crystal, space group, method, DFT-calculated bandgap of the chalcopyrite phase [eV]
Mg2NBr, R-3m, the relaxation of a second structure type (r2SCAN), 2.51